Calculated properties

At the r2SCAN+rVV10 level, N on Se's site beside a vacancy of Se in the same plane in free-standing monolayer 2H-WSe2 (remark: not checked against measurements) shows an uncharged-defect formation energy (μ from N2 gas and solid Se) of 4.00 eV.
According to rev-vdW-DF2, Ge_Se in free-standing monolayer InSe (remark: a lower bound, as the guest's own compounds aren't counted; not checked against measurements) has a formation energy at q = 0 under indium-rich conditions with diamond-cubic germanium as the Ge source of 1.68 eV and a formation energy at q = 0 under selenium-rich conditions with diamond-cubic germanium as the Ge source of 2.56 eV.
At the HSE06 level, As on S's site in free-standing monolayer 2H-MoS2 (remark: not checked against measurements) shows an E_f^0 referenced to solid arsenic and α-sulfur of 2.24 eV.
At the r2SCAN+rVV10 level, Nb_Mo+V_Se defect complex in free-standing 2H-MoSe2 single layer (remark: a lower bound, as the guest's own compounds aren't counted; not checked against measurements) shows an E_form of the neutral defect, Mo-rich, Nb reference: bcc bulk of 1.22 eV and an E_form of the neutral defect, Se-rich, Nb reference: bcc bulk of 0.20 eV.